crystal & space group & system & functional & remark & electron effective mass [m0] \\
\hline
C24H18NPS & #2 & at 2 GPa & rVV10 & - & 3.44 \\
C12H28NiP2Se4 & P21/c & at 1.5 GPa & r²SCAN+rVV10 & - & 2.35 \\
HfVO4 & #12 & - & GGA-PBEsol & doubtful: the gap is so narrow that the bands may be inverted & 2.47 \\
BaSr2Ti3O9 & #164 & - & r²SCAN & - & 0.62 \\